According to r2SCAN, of the electrons alone, at long wavelengths, NaGe3P3 (space group Pmc21, #26) has a refractive index of 2.899 and a birefringence of 0.592.